First-principles data

Formula; Space group; Case; Theory; Remark; Result
freestanding (001)-oriented HfO2 thin film 6 cation layers thick, cut from the ferroelectric orthorhombic Pca2_1 phase; -; polar axis [001], coverage of 3 H2O per 26 Å² on each face, with 1 H⁺ per 26 Å² shifted from the positive face to the negative face; one-shot HSE06 on r2SCAN+rVV10 orbitals and geometries; not checked against measurements; "surface formation energy (mean of both faces, relative to the crystal and free H2O at 0 K) -0.37 J/m2; excess energy over the bulk monoclinic (P21/c) polymorph and free H2O molecules at 0 K -28.8 meV per cation; energy of the parent bulk crystal relative to the bulk monoclinic (P21/c) phase 71.9 meV per cation"
amorphous 5:1:3 indium-gallium-zinc oxide; -; O atom (bonded to 3 In at 2.04 to 2.09 Å), quenched, defect-free, sample ID 3; r2SCAN with semicore states; "such values missed their lab check; a learned potential made the glass"; nuclear quadrupole coupling constant C_Q of ¹⁷O 4.36 MHz
XeF2 adsorbed on the amorphous SiO2 surface carrying 4.1 OH per square nanometre; -; adsorbed without dissociation, 0.69/nm²; rev-vdW-DF2//r2SCAN+rVV10; "the same calculation in r2SCAN+rVV10 missed its lab check; one small patch, and a learned potential made the glass; the surface is metastable, as it has a lower form; at best metastable, as a reacted form is lower in r2SCAN+rVV10"; adsorption energy E_ads (negative = exothermic) -0.55 eV
reaction RhCl2(OH)(g) → RhCl(OH)(g) + Cl(g); -; -; ωB97M-V//ωB97X-D3(BJ); "not checked against measurements; a ground state's spin is unsure"; BDE at 0 K 2.24 eV
WRh3; P63/mmc; -; TASK; not checked against measurements; "areal ballistic conductance for transport normal to the (0001) plane 0.789 ×10¹⁵ S/m²; areal ballistic conductance for transport normal to the (10-10) plane 0.639 ×10¹⁵ S/m²; areal ballistic conductance for transport normal to the (11-20) plane 0.630 ×10¹⁵ S/m²; areal ballistic conductance for transport normal to the (10-11) plane 0.792 ×10¹⁵ S/m²; direction-averaged specific Sharvin conductance 0.737 ×10¹⁵ S/m²"
zinc-blende Si0.5Ge0.5; -; Ge monovacancy paired with F in an interstitial position (V_{Ge}–F_{i}), an ordered alloy, charge -1, spin 1, about Cs symmetry, nucleus: Si with 4 Ge at 2.40 Å, 6.09 Å from the atom with the most spin, mean of 2 alike; r2SCAN on HSE06 geometries; -; Voronoi atomic spin population ρ 0.015 electrons
the reaction NH2NH* → NHNH* + H* on Mo(111); -; -; r2SCAN+rVV10//rev-vdW-DF2; the same calculation in rev-vdW-DF2 missed its lab check; activation barrier relative to the adsorbed reactant 0.88 eV
h-BN; P63/mmc; Sr on B's site; HSE06; not checked against measurements; "zero-phonon transition energy for electron capture by the q = 0 defect 3.34 eV; lattice reorganization energy λ (e⁻ capture, initial q = 0) 0.81 eV; mean energy of the phonons coupled to electron capture by a center of charge 0 111 meV; classical electron capture barrier ΔEb (initial charge 0) 1.97 eV; emission peak energy for radiative electron capture in charge state 0 2.53 eV; full width at half maximum of the emission band at 300 K for electron capture at charge 0 0.72 eV"
InGaZnO4 (amorphous, low density, 5.24 g/cm³); -; Zn atom (bonded to 4 O at 1.91 to 2.06 Å), quenched, defect-free, sample ID 4; r²SCAN; "such values missed their lab check; a learned potential made the glass"; "⁶⁷Zn quadrupolar coupling constant C_Q 21.3 MHz; EFG asymmetry parameter η 0.76"
layered hexagonal (held flat) Al0.67Sc0.33N with Zn on 18.8% of the cation sites and compensating vacancies on 6.25% of the N sites; -; stress-free, one quasi-random Al23Sc16Zn9N45 cell; PBEsol; not checked against measurements; "a lattice parameter 3.483 Å; cell parameter c 4.286 Å"
tricarbonyl(2,3-dimethylbutadiene)ruthenium adsorbed on TiN(111), with a full layer of O in the places of the next N; -; coverage 1.08 per nm², intact; r2SCAN+rVV10; an idealized termination; "q_ads (Bader, net) 0.04 e; change in work function on adsorption (ΔΦ) -0.13 eV"
amorphous Si3N4 with surface densities of 4.3 NH2 and 4.3 NH per nm²; -; "reaction N-H* + Hf(OiPr)4 → N-Hf(OiPr)3* + iPrOH (Hf(OiPr)4 = tetraisopropoxohafnium) at a full inhibitor layer of acetic acid (bound by AcOH + NH2* → C2H3O2* + NH3; 4.3 per nm²), less one molecule per cell,, 1.16 nm² supercell, gas pressure 10 Pa"; transition-state theory on ωB97M-V//r2SCAN+rVV10; "not checked against measurements; its edge-sharing tetrahedra may be unusually reactive; one patch of a glass that a learned potential made; the slab has a lower form; with estimated vibrations"; "log10 of the reverse rate constant in s⁻¹ at 250 °C 8.3; log10 of the reaction probability per surface collision at 250 °C -5.9"